{"compound": "bare amorphous InGaZnO4", "system": "surface Ga atom (bonded to 3 O; 2.5 Å below the adsorbate-free surface's top heavy atom) beside reacted Si2H6 (split into H3OSi (with O from the slab, with no bond to the surface) and SiH3 (on O)), coverage 0.86 per nm²", "method": "HSE06 ΔSCF on r2SCAN+rVV10 geometries", "remark": "its lab check passed, but had no case like this; one small patch, and a learned potential made the glass; its calibration, in a metal, may not carry over; other products may be lower", "core-level Ga 2p3/2 binding energy (from the vacuum level of the adsorbate-free surface, calibrated to one measured line) [eV]": 1122.99}